Computed values

r2SCAN with spin–orbit coupling run on K₂CdPb (Cmcm, #63) (remark: The undoped crystal's own electrons and holes change the coefficient by 10 μV/K or more up to 10¹⁸ per cm³ at 300 K, up to 10¹⁹ at 600 K and up to 10²⁰ at 900 K, and the second set's often at heavier doping and lower temperature too. Those values hang on the gap, and on giving electrons and holes the same relaxation time. r2SCAN usually makes a gap too narrow. HSE06 gives these bands a gap of 0.36 eV) finished: S_undoped(300 K) with DOS scattering = -384 μV/K, S_undoped(600 K) with DOS scattering = -233 μV/K
HSE06 with spin–orbit coupling run on hexagonal GST124 finished: S_undoped(900 K) with DOS scattering = 27 μV/K
HSE06 with spin–orbit coupling run on Rb₂PtI₆ (rubidium hexaiodoplatinate) (Fm-3m, #225) finished: S_undoped(600 K) with DOS scattering = -753 μV/K, S_undoped(900 K) with DOS scattering = -527 μV/K
HSE06 with spin–orbit coupling run on YZn₃N₃ (P6₃/mmc, #194) finished: S_undoped(900 K) with DOS scattering = -1025 μV/K